Computed values

crystal; system; functional; electron effective mass m* [m0]
wolframite-type GaTaO₄; under biaxial strain of +1% in the (001) plane; DFT (PBEsol); 0.90